DFT results

HISS gives a neutral germanium-on-vanadium antisite (site 3 of 4) in WV$_{6}$Ge [Amm2] (32-atom cell) a density of electronic states g(E) within roughly 0.4 eV on either side of the Fermi level of 0.606 states/eV per atom.
PBEsol+SOC predicts that YLaP$_{2}$ [R$\bar{3}$m] has a density of electronic states g(E) within roughly 0.4 eV on either side of the Fermi level of 0.158 states/eV per atom.
rSCAN gives a neutral Nb interstitial in NbW2MoS8 [Pmm2] (24-atom cell) (remark: doubtful: the cells may differ in a second way, such as a distortion that only some of them made, so their differences needn't come from the stated change) a density of electronic states g(E) within roughly 0.4 eV on either side of the Fermi level of 0.258 states/eV per atom.
BEEF-vdW predicts that a neutral titanium-on-silicon antisite (next to 2 Ir and 7 Ti) in Ir$_{2}$Ti$_{3}$Si$_{3}$ [Cmcm] (48-atom cell) has a density of electronic states g(E) within roughly 0.4 eV on either side of the Fermi level of 0.681 states/eV per atom.
DFT-PBEsol gives Zn$_{2}$AgCu$_{3}$Sr$_{4}$ [Cm] a density of electronic states g(E) within roughly 0.4 eV on either side of the Fermi level of 0.545 states/eV per atom, a Voigt–Reuss–Hill shear modulus of 17.77 GPa, a Young's modulus E in the Hill approximation of 46.12 GPa, a highest Γ-point phonon frequency of the simulation cell of 223.9 1/cm, an alloy formation enthalpy from the Immm parent compounds Sr$_{2}$Cu$_{2}$Zn and Sr$_{2}$Ag$_{2}$Zn of 0.270 meV per atom and a Poisson's ratio (Voigt–Reuss–Hill average) of 0.298.
hybrid DFT (HSE06) gives the neutral gallium vacancy (6-fold site) in Ga$_{4}$PtY [P2$_{1}$/m] (24-atom cell) a density of electronic states g(E) within roughly 0.4 eV on either side of the Fermi level of 0.253 states/eV per atom.
DFT (r2SCAN) predicts that Hf$_{6}$CN$_{5}$ [C2/m] has a density of electronic states g(E) within roughly 0.4 eV on either side of the Fermi level of 0.257 states/eV per atom.
r2SCAN+SOC gives a rhenium-on-indium substitution (site 2 of 2) in In$_{3}$Te$_{4}$ [R$\bar{3}$m] (1 in 12) a density of electronic states g(E) within roughly 0.4 eV on either side of the Fermi level of 0.340 states/eV per atom.
r2SCAN+rVV10 predicts that SnCu$_{3}$ [I4/mmm] has a density of electronic states g(E) within roughly 0.4 eV on either side of the Fermi level of 0.250 states/eV per atom.
DFT-PBEsol predicts that a neutral native iridium interstitial in GaIr$_{4}$Y$_{4}$ [C2/m] (27-atom cell) has a density of electronic states g(E) within roughly 0.4 eV on either side of the Fermi level of 0.575 states/eV per atom.
r2SCAN+rVV10 gives Os substituting for Fe in Mn3Fe2Ge3 [P63/mcm] (1 in 8) a density of electronic states g(E) within roughly 0.4 eV on either side of the Fermi level of 0.471 states/eV per atom, a spin polarization P close to the Fermi level of -30.75 %, a net spin magnetisation per cell of 55.72 Bohr magnetons and a maximum local spin moment of 3.556 Bohr magnetons.
hybrid DFT (HSE06) predicts that the neutral barium vacancy (site 1 of 3) in LaBa$_{5}$O$_{6}$ [C2/m] (36-atom cell) has a density of electronic states g(E) within roughly 0.4 eV on either side of the Fermi level of 0.116 states/eV per atom.
BLYP gives a tellurium-on-chlorine substitution (site 1 of 2) in PbAgCs$_{2}$Cl$_{6}$ [I4/m] (1 in 18) a density of electronic states g(E) within roughly 0.4 eV on either side of the Fermi level of 0.304 states/eV per atom.
DFT-PBEsol predicts that Co substituting for Ir in Nb3Ir [Pm-3n] (1 in 8) has a density of electronic states g(E) within roughly 0.4 eV on either side of the Fermi level of 0.802 states/eV per atom.
vdW-DF-cx gives a neutral Cu vacancy in BaCu2Si [R-3m] (32-atom cell) a density of electronic states g(E) within roughly 0.4 eV on either side of the Fermi level of 0.448 states/eV per atom.
DFT (r2SCAN) predicts that Pt$_{4}$NiU [F$\bar{4}$3m] has a density of electronic states g(E) within roughly 0.4 eV on either side of the Fermi level of 1.588 states/eV per atom and a highest Γ-point phonon frequency of the simulation cell of 289.8 1/cm.